{"compound": "GeSi3C3Sn", "space_group": "P3m1", "method": "MACE-MPA-0 (machine-learned potential)", "remark": "doubtful: it relaxed to a cell whose proportions differ from the given one's by over 8%", "ΔEf [eV atom⁻¹]": 0.25}
{"compound": "HfZr2NbO8", "space_group": "P-4m2, #115", "system": "at 4 GPa", "method": "GGA-PBEsol", "theoretical bandgap energy [eV]": 0.00}